polar orthorhombic (Pca21) ZrO₂ with Al on 6.25% of the cation sites and compensating vacancies on 1.56% of the O sites, with the dopants filling adjacent cation planes in turn, normal to the polar phase's b axis, fully relaxed Zr₃₀Al₂O₆₃ supercell; r²SCAN; mean static permittivity (at fixed strain) 27.7; static permittivity along the long axis a (at fixed strain) 20.5; static permittivity along b (at fixed strain) 29.0; static permittivity along the polar axis c (at fixed strain) 33.8
alpha-quartz SiO2 in P3221, Sn on Si's site next to interstitial H, charge 0, spin 1/2, about C1 symmetry; PBEsol on HSE06 geometries; net spin on all the H atoms 0.00 electrons; net spin on all the O atoms 0.53 electrons; net spin on all the Si atoms 0.02 electrons; net spin on all the Sn atoms 0.45 electrons
(50-51)-twin boundary in WC-prototype MoP; r²SCAN (remark: not checked against measurements; a lower structure may exist; may depend on the cell's size); grain boundary energy 1.478 J/m²; excess volume per area 0.23 Å
gas-phase reaction As(iPr)3 → As(iPr)2 + iPr; ωB97M(2)//PBE0-D3(BJ); bond dissociation enthalpy at 298 K 251.7 kJ/mol
gas-phase oxidative addition Ru(cymene) + NH3 → RuH(cymene)(NH2), cymene: p-cymene; ωB97X-D3(BJ); N-H distance (reacting bond in the second reactant) 1.01 Å; N-H Mayer bond order (reacting bond in the second reactant) 1.00; Hirshfeld charge on the N in the second reactant -0.33 e
bromine substituted for one aluminum atom 5.5 Å beneath the aluminum-terminated (110) surface of gamma TiAl, indices given with respect to the four-atom unit cell; rev-vdW-DF2 (remark: this method missed its lab check on pure metals); substitution energy (Br taken from gaseous HBr minus ½ H2, Al returned to solid Al) 2.35 eV
elemental silicon in Fd-3m, no. 227, ordered substitutional alloy with Bi occupying 1/16 of the Si sites, cell formula Si₁₅Bi, SG F-43m, charge 0, shear plane (111), shear direction [11-2], other σij = 0; r²SCAN; volume change (at 1.4% shear strain) 0.0 %; volume change (at 3.5% shear strain) 0.0 %; volume change (at 7% shear strain) -0.1 %; volume change (at 10.5% shear strain) -0.3 %; volume change (at 14% shear strain) -0.6 %; volume change (at 17.5% shear strain) -1.0 %
dissociation of GeI₃ into GeI₂ and I in the gas phase; ωB97M-V//ωB97X-D3(BJ) (remark: not checked against measurements); bond dissociation energy at 0 K 0.95 eV
α-AlF3 in R-3c, interstitial N; DD-RSH-CAM (remark: a lower state may be missing; the guest may have taken a host atom's site; a further charge may be stable; the carriers may be the host's own; a charge may not be stable; this method missed its lab check); highest stable charge 3 e
amorphous InGaZnO4 of low density (5.53 g/cm³), O atom (neighbours Ga at 1.83 Å (which has 4 O), Ga at 1.87 Å (3 O), Zn at 1.90 Å (4 O); 3.48 Å from the defect) at an O vacancy (charge 0; the missing O was bonded to 3 In and 1 Ga; nearest metals In at 1.5 Å, Ga at 1.8 Å, In at 2.6 Å, In at 2.7 Å and Ga at 3.2 Å); r2SCAN ΔSCF (remark: not checked against measurements; a learned potential made the glass; includes a lasting rearrangement of the glass); core-level O 1s binding-energy shift (relative to its element's mean in the defect-free film) 0.02 eV
single ruthenium adatom on Ta(110) whose surface layer is a quarter Ir; transition-state theory on PBEsol with r2SCAN+rVV10's prefactor (remark: not checked against measurements; the added element's arrangement is assumed); rate per path of hopping in the easiest direction (25 °C) 0.0011 s⁻¹; rate per path of hopping in the easiest direction (100 °C) 1.4 s⁻¹; rate per path of hopping in the easiest direction (250 °C) 4700 s⁻¹; rate per path of hopping in the easiest direction (400 °C) 420000 s⁻¹
pristine W(110), reaction OctPO3H2 → C8H18O3P* + H* (by O-H scission; OctPO3H2 = octylphosphonic acid), 1.48 nm² slab cell, gas phase at 10 Pa; transition-state theory on r2SCAN+rVV10 (remark: this method missed its lab check on sticking probabilities; crowded by its periodic images); Arrhenius activation energy of the reaction from the adsorbed state (250 °C) 0.10 eV; log10 of the prefactor of the reaction from the adsorbed state in s⁻¹ (250 °C) 13.3; log10 of the rate constant of the reaction from the adsorbed state in s⁻¹ (250 °C) 12.3; log10 of the reverse rate constant in s⁻¹ (250 °C) -4.5; log10 of the reaction probability per collision (250 °C) 0.0
N2 adsorbed on Co/Si-terminated CoSi(100) precovered with 15.4 Si per nm², 1.17 nm² cell; RPBE//rev-vdW-DF2 (remark: the same calculation in rev-vdW-DF2 missed its lab check on clean surfaces); adsorption energy (negative if bound) 0.07 eV
one Re atom on free-standing monolayer 1T-PtSe2 with one Se vacancy in the upper face; r2SCAN+rVV10 (remark: not checked against measurements; from below, a trap on the path costs more to leave); barrier to pass through the sheet from where it lands (from above) 1.97 eV; barrier to pass through the sheet from where it lands (from below) 1.25 eV
initially bare Ni(111), after adsorbing 14.4 H per nm², 0.62 nm² cell; r2SCAN+rVV10 (remark: this method missed its lab check on level shifts); work function 5.18 eV; change in work function from the unmodified surface 0.24 eV
amorphous 4:2:3 indium-gallium-zinc oxide, In atom (neighbours O at 2.06, 2.12, 2.14, 2.14 and 2.17 Å; nearest metal Ga at 2.87 Å; 2.61 Å from the defect) at interstitial H (charge +1; as a hydroxyl; nearest metals Zn at 2.5 Å, In at 2.6 Å, In at 2.9 Å, In at 3.1 Å and Ga at 3.2 Å); LAK ΔSCF on r2SCAN geometries (remark: not checked against measurements; a learned potential made the glass; without the cell's charged background, about 0.2 eV higher per unit of positive charge); core-level In 3d binding-energy shift (relative to its element's mean in the defect-free film) 0.38 eV
ZnO, layered hexagonal, buckling suppressed by constraint, In dopant on 4.17% and compensating V_cation on 2.08% of cation sites, 0 GPa, Zn₄₅In₂O₄₈ quasirandom supercell, single configuration; GGA-PBEsol (remark: the same calculation in HSE06 missed its lab check); calculated band gap (counting any defect levels) 0.73 eV
titanium trialuminide in I4/mmm, no. 139, suspended 0.79 nm diameter [100]-oriented nanowire, D022 structure, 12 atoms per repeat, as Al9Ti3; r²SCAN (remark: magnetic here, unlike the bulk, perhaps spuriously); density of states at the Fermi level 0.303 states/(eV atom)
monoclinic hafnium dioxide, N-H pair (N_O–Hᵢ), 3-coordinate O site, mean O–Hf bond length 2.08 Å, spin-only moments 1 μB (charge +3) and 0 μB (charge +2), charge +3 in a higher-lying local minimum; DD-r2SCAN (remark: it has rearranged away from the named sites; one charge is never the lowest (negative U); the pair isn't bound at some charges; the host also self-traps holes; such values missed their lab check); vertical photoionization energy (hole release from charge +3) 2.47 eV
reaction ScCp2Cl(g) + 2 [AlI3]2(g) + 7 H2(g) → Al3Sc(s) + AlCl(g) + 2 CpH(g) + 12 HI(g); r2SCAN+rVV10//rev-vdW-DF2 (remark: this method missed its lab check, putting depositions too far uphill); electronic reaction energy 17.10 eV; reaction free energy with each gas at 1 bar (200 °C) 12.99 eV; reaction free energy with each gas at 1 bar (300 °C) 12.21 eV; reaction free energy with each gas at 1 bar (400 °C) 11.45 eV
an extra Ru atom in organosilicate glass (SiCOH) with one methyl group to three Si, charge +2, mean over cells' lowest sites; r²SCAN (remark: this method missed its lab check; the glass is a bond-switching model); distance from Ru to its nearest atom 2.07 Å
Al(CH₃CH(CH₂)CH₃)2Br* on Al-terminated Al₃Ta(110); rev-vdW-DF2 (remark: this method missed its lab check on binding energies; some starts fell apart, so it may be short-lived); harmonic free energy of adsorption at 10 Pa (200 °C) -0.24 eV; harmonic free energy of adsorption at 10 Pa (300 °C) 0.06 eV; harmonic free energy of adsorption at 10 Pa (400 °C) 0.36 eV
the reaction Mo(NH2)(OH)* + H* → Mo(NH2)* + H2O* on Mo/N-terminated β-Mo2N(001); harmonic transition-state theory on r2SCAN+rVV10//rev-vdW-DF2 (remark: the same calculation in rev-vdW-DF2 missed its lab check on barriers; the program warned about an electronic state; a much lower path may exist); log10 of the forward rate constant in s⁻¹ (200 °C, per site at unit coverages) -11.4; log10 of the forward rate constant in s⁻¹ (300 °C, per site at unit coverages) -7.1; log10 of the forward rate constant in s⁻¹ (400 °C, per site at unit coverages) -4.0
bare Ru(0001) surface, surface Ru atom (bonded to H and 9 Ru; level with the adsorbate-free surface's top heavy atom; one of 2 alike) beside reacted trisilylamine (split into H6NSi3 (on Ru) and 3 × H (on Ru)), adsorbate coverage of 0.99 per nm²; PBEsol ΔSCF on r2SCAN+rVV10 geometries (remark: its lab check passed, but had no case like this; other products may be lower); core-level Ru 3d5/2 binding energy (from the Fermi level, calibrated to one measured line) 279.71 eV; core-level Ru 3d5/2 binding-energy shift (relative to the substrate's own line) -0.28 eV
hydrogen interstitial defect in amorphous In-Ga-Zn oxide of metal composition In:Ga:Zn = 1:1:2; r²SCAN (remark: a learned potential made the glass; not checked against measurements; the RPA puts such levels lower in energy); standard deviation over samples of the transition level (+1/-1, between each charge's most stable site, counting only the hydride at -1) 0.13 eV
electron ionization of gaseous NbF with loss of a neutral fluorine atom to leave Nb⁺ + 2e⁻; ωB97M-V//ωB97X-D3(BJ) (remark: not checked against measurements; an atom's spin-orbit lowering may be too small); thermochemical threshold energy at 0 K 12.46 eV
dissociation step *CHCHCH → *C₂H₂ + *CH on the (111) facet of NiSi terminated by both Ni and Si; r2SCAN+rVV10//rev-vdW-DF2 (remark: the same calculation in rev-vdW-DF2 missed its lab check; a much lower path may exist); activation barrier from the adsorbed reactant 1.60 eV
In-As bond breaking by HCl(aq) in InAs modeled as an In(OH)₂(H₂O)-AsH₂ cluster, microsolvated by 3 additional H2O, c(preassociated etchant) = 1 mol/L, entering ligand first adds to the metal center; PBE0-D3(BJ)/SMD//B3LYP-D4 (remark: this method missed its lab check; includes the metal's uptake of water; the metal may hold too few waters); Gibbs energy of the product complex relative to the separated reactants (25 °C) -12.0 kJ/mol
single gas-phase pair of neutral Cl and Ar atoms, state: lowest found, ratio: interaction energy / unscreened nuclear repulsion energy; scalar-relativistic r2SCAN (remark: not checked against measurements); screening function (0.45 Å apart) 0.100; screening function (0.5 Å apart) 0.0842; screening function (0.6 Å apart) 0.0620; screening function (0.7 Å apart) 0.0477; screening function (0.8 Å apart) 0.0369; screening function (0.9 Å apart) 0.0272
monoclinic (P21/c) ZrO₂ with Y on 6.25% and Ce on 3.12% of cation sites and compensating vacancies on 1.56% of O sites, 0 GPa, Zr₂₉Y₂CeO₆₃ quasirandom supercell, single configuration; r2SCAN+rVV10; mean Born effective charge of Y 3.97 e; mean Born effective charge of Zr 5.29 e; mean Born effective charge of Ce 5.45 e; mean Born effective charge of O -2.65 e
amorphous 10:1:1 indium-gallium-zinc oxide, In atom (bonded to 6 O at 2.10 to 2.52 Å), quenched sample no. 4, free of defects; LAK on r2SCAN geometries (remark: such values missed their lab check, which had only other elements; a learned potential made the glass); quadrupole coupling C_Q of ¹¹⁵In 233 MHz
gas-phase dissociative ionization e⁻ + ScH(vinyl)2 → Sc(vinyl)2⁺ + H + 2 e⁻; ωB97M-V//ωB97X-D3(BJ) (remark: not checked against measurements); thermochemical threshold energy at 0 K 8.74 eV